Computed values

- Fe2CoPt5Ni2 (P4mm), +1% biaxial strain in the (100) plane: LDA net moment 1.06 μB/atom
- monoclinic KFe2O3 (C2/m): PBE+U net moment 0.17 μB/atom
- trigonal HfSiC2 (P3m1): HSE06 calculated smallest direct gap 1.999 eV
- orthorhombic VMnNi6 (Pmm2): PW91 net moment 0.47 μB/atom